HSE06 run on silicon dangling bond with two O back-bonds and one Si back-bond near the SiO2/Si(111) interface, 1.4 Å into the amorphous SiO2 from interface 1, total charge +1, reaction: Si-H → bare Si + H in a nearby bond (remark: one path at one site in one model; this method missed its lab check) finished: energy of the transition state relative to the neutral passivated site alone and a hole at the valence edge of Si = 2.85 eV, energy of the final state relative to the neutral passivated site alone and a hole at the valence edge of Si = 2.38 eV